HISS predicts that Y₂TiAu₆ (P6/mmm) has a computed bandgap of 0.0 eV.

r2SCAN gives Bi₂CN₂O₂ (P-3m1) a V/N of 16 Å³ per atom.

v2-sregTM gives MoNi₉Bi₂ (P4/mmm) a computed bandgap of 0.0 eV.

optB86b-vdW+U gives C₄H₁₂CuN₂O₄ (P2₁/c) (under 1 GPa) a maximum spin magnetic moment on a single atom of 0.678 Bohr magnetons.

HSE06 predicts that Zr₈FeCoZn₂ (I4/mmm) (remark: doubtful) has a formation energy from the elements of -0.2 eV per atom.

rev-vdW-DF2 gives SnSi3O6 (R3) (remark: doubtful: two programs disagree under rev-vdW-DF2) a hole conductivity effective mass (directional harmonic mean) of 0.545 m_0.

MEAM (force field) gives L12 PtCo₃ ((110) plane strained biaxially by -0.8%) an E_strained − E_unstrained of 1.937 meV atom⁻¹ and a mean in-plane stress σ_∥ (positive = tensile) of -3.108 GPa.

TM gives wurtzite HgS (P63mc) a formation energy from the elements of -0.1 eV per atom. When HgS (phase not stated) is measured, the formation enthalpy is -58.2 kJ/mol (298 K).

r2SCAN predicts that MoCr₄Al (F-43m) has a DOS near E_F (about ±0.2 eV) of 0.547 states/eV per atom, an isotropic shear modulus μ (Hill approximation) of 106.6 GPa, a Young's modulus (Voigt–Reuss–Hill average) of 278.5 GPa, an elastic constant C11 of 364.0 GPa, an elastic constant C12 of 177.7 GPa and an elastic constant C44 of 116.6 GPa.

PBEsol predicts that KNiO₆I (P312) (+2.4% strain along [0001], no Poisson relaxation) has a strong-absorption onset (α = 10 μm⁻¹) of 1.521 eV, a reflectance (589 nm) of 23.66 %, a n at 589 nm of 2.527, a k (589 nm) of 0.895, a n at 193 nm of 1.281 and a k (193 nm) of 0.158.

PBEsol predicts that Al5Sb4As (R-3m) has a V/N of 22 Å³ per atom.

r2SCAN gives zinc-blende SiGe (uniaxially strained by +2% along [001]) a hole conductivity effective mass (directional harmonic mean) of 0.154 m_0, an E_strained − E_unstrained of 3.150 meV atom⁻¹ and a uniaxial stress (tension positive) of 2.471 GPa.